Simulation summary

formula & space group & theory & result \\
\hline
YScInN3 & I4mm & r2SCAN+rVV10 & hole mass (harmonic mean over directions) 0.403 m_e \\
Cd$_9$ZnHg$_2$S$_{12}$ & Cm, #8 & DFT-PBEsol & hole mass (harmonic mean over directions) 0.271 m_e; energy of mixing from Cd3ZnS4 and Cd3HgS4 in the Cm structure -2.631 meV/atom \\
MgTiO$_3$ & C2/m, #12 & WC & hole mass (harmonic mean over directions) 2.073 m_e \\
NaLaCd$_4$P$_4$ & P2/m, #10 & DFT (LDA) & hole mass (harmonic mean over directions) 0.177 m_e \\